At the r²SCAN level, LiGe2N3 [Cmc21] shows a me* of 0.32 m_0.